Calculated properties

niobium(IV) oxide (NbO2) (C2/m) was studied in LDA (VWN) (remark: doubtful: it includes the strain energy of another functional's geometry), where its energy difference ΔE with respect to the I41/a phase equals 54.20 meV atom⁻¹.
Within LDA, ordered Hf0.5Zr0.5O2 (P21/c) (remark: doubtful: it includes the strain energy of another functional's geometry) is found to have an energy difference ΔE with respect to the I41/a phase of 60.67 meV atom⁻¹.